First-principles data

With HSE06 on r2SCAN geometries, we obtain for a Ga atom (bonded to 4 O; 3.61 Å from the defect) at an O vacancy holding two H (charge 0; as two H on metals; the missing O was bonded to 1 In and 2 Ga; nearest metals Ga at 2.0 Å, In at 2.0 Å, Ga at 2.4 Å, Ga at 3.0 Å and Ga at 3.2 Å) in non-crystalline In-Ga oxide of metal composition In:Ga = 1:5 (remark: such values missed their lab check; a learned potential made the glass; the sign means little, as η is near 1) a C_Q (e²qQ/h) of ⁷¹Ga of 17.2 MHz. Calculations on a Ga atom (bonded to 5 O at 1.85 to 2.04 Å) in glassy Ga2O3 (defect-free, melt-quenched sample 6) with LAK on r2SCAN geometries (remark: such values missed their lab check; a learned potential made the glass; the sign means little, as η is near 1) yield a C_Q (e²qQ/h) of ⁷¹Ga of -31.5 MHz. Calculations on a Ga atom (bonded to 5 O at 1.83 to 2.13 Å) in non-crystalline Ga-Zn oxide of metal composition Ga:Zn = 2:1 (defect-free, melt-quenched sample 6) with LAK on r2SCAN geometries (remark: such values missed their lab check; a learned potential made the glass) yield a C_Q (e²qQ/h) of ⁷¹Ga of -12.4 MHz. Calculations on a Ga atom (bonded to 5 O at 1.88 to 2.06 Å) in amorphous multicomponent oxide with In, Ga and Zn cations in a mole ratio of 1:4:1 (defect-free, melt-quenched sample 3) with LAK on r2SCAN geometries (remark: such values missed their lab check; a learned potential made the glass) yield a C_Q (e²qQ/h) of ⁷¹Ga of -18.8 MHz. With LAK on r2SCAN geometries, we obtain for a Ga atom (bonded to 4 O at 1.79 to 1.95 Å) in amorphous Ga-Zn oxide (Ga:Zn = 5:1) (defect-free, quenched sample 3) (remark: such values missed their lab check; a learned potential made the glass) a C_Q (e²qQ/h) of ⁷¹Ga of 23.3 MHz. Calculations on a Ga atom (bonded to 4 O; 2.54 Å from the defect) at interstitial H (charge -1; as H on metal; nearest metals In at 1.8 Å, In at 2.3 Å, Ga at 2.5 Å, In at 3.2 Å and Ga at 3.5 Å) in non-crystalline In-Ga oxide of metal composition In:Ga = 2:1 with LAK on r2SCAN geometries (remark: such values missed their lab check; a learned potential made the glass; usually not the lowest form at this charge) yield a C_Q (e²qQ/h) of ⁷¹Ga of 18.8 MHz. Calculations on a Ga atom (bonded to 4 O; to 5 O without the defect; 3.63 Å from the defect) at interstitial H (charge +1; as a hydroxyl; nearest metals Ga at 2.2 Å, Ga at 2.4 Å, Ga at 2.5 Å, In at 2.9 Å and Ga at 3.3 Å) in non-crystalline In-Ga oxide of metal composition In:Ga = 1:2 with DFT-r2SCAN (remark: such values missed their lab check; a learned potential made the glass) yield a C_Q (e²qQ/h) of ⁷¹Ga of 24.9 MHz and a quadrupole asymmetry parameter η of 0.34.